Simulation summary

Si₂Ti [Fddd], free-standing (111) slab, 0.87 nm thick,, a < b < c setting, 14 atomic layers, Si-terminated on both faces with the cut 0.28 Å above the next Si layer, ordered Cl adlayer of 4.4 atoms/nm² on the top face by PBEsol on rescaled r2SCAN geometries (remark: not checked against measurements; for the clean film: partly reconstructed from the ideal cut) → surface binding energy per adsorbed Cl atom with respect to ½ Cl₂ (negative if favourable, not ZPE-corrected) -1.96 eV